[MACE-MPA-0 (machine-learned potential)] Pt2AgIn [P4/mmm, no. 123]: elastic stiffness constant C44 = 63.38 GPa, highest Γ-point phonon frequency of the simulation cell = 165.4 cm^-1, Poisson's ratio (Hill) = 0.365, longitudinal sound velocity v_l (polycrystalline) = 3.642 km/s, v_t (polycrystal) = 1.681 km/s, Θ_D (elastic) = 218.5 K